Calculated properties

r2SCAN meta-GGA run on TaZr2 in I4/mmm (remark: doubtful) finished: mean magnitude of the group velocity on the Fermi surface = 2.717 10⁵ m/s